{"compound": "HfPtS₄", "space_group": "P2/m, No. 10", "system": "uniaxial strain ∥ [001]: +1.6%", "method": "GW (G0W0 from PBE)", "remark": "doubtful: the step to a band edge, which was taken from another method's bands, may not hold here", "calculated smallest direct gap [eV]": 1.497}
{"compound": "Sn₃SiS₂Se₆", "space_group": "P-3m1, No. 164", "method": "HSE06", "calculated smallest direct gap [eV]": 1.435}
{"compound": "WMoO6", "space_group": "Pm", "system": "+2% biaxial strain in the (001) plane, other dimensions held", "method": "PBE0@PBE", "calculated smallest direct gap [eV]": 4.885}
{"compound": "ScGe₂TaO₆", "space_group": "Fm-3m, No. 225", "system": "at 16 GPa", "method": "PW91", "calculated smallest direct gap [eV]": 1.851}